formula & symmetry & system & functional & remark & average DOS within approximately ±0.4 eV of the Fermi level [states/eV per atom] \\
\hline
intermetallic SrRh2Zn2 & I4/mmm, no. 139 & neutral antisite Zn on the Rh sublattice (Zn_Rh) (4-fold site), periodic cell with 30 atoms & HSE06 hybrid DFT & doubtful: the average over energy may be far from the value at the Fermi level itself, and can even change the other way & 0.330 \\